Simulation summary

Crystal	Theory	Result
AlAs/AlAs0.8125Sb0.1875 on AlAs0.8125Sb0.1875(001)	HSE06 with spin–orbit coupling	electron barrier from AlAs into AlAs0.8125Sb0.1875 0.0538 eV; hole barrier from AlAs into AlAs0.8125Sb0.1875 -0.249 eV; calculated band gap Eg of AlAs 1.84 eV; calculated band gap Eg of AlAs0.8125Sb0.1875 1.65 eV
I41/amd Sn(101) on P-3m1 PtTe2(0001), fit 2	r²SCAN+rVV10	work of separation per unit area 0.630 J/m²; closest atomic contact across the interface 2.98 Å; work function difference (Sn minus PtTe2) -0.102 eV
trigonal magnesium iodide (01-11) on tetragonal terbium oxytelluride (101)	r²SCAN+rVV10	work of separation per unit area 0.692 J/m²; closest atomic contact across the interface 1.96 Å; interfacial dipole 1.95 eV
fcc copper (111) on tin selenide (100) [Pnma]	r²SCAN+rVV10	closest atomic contact across the interface 2.54 Å; interfacial dipole 0.784 eV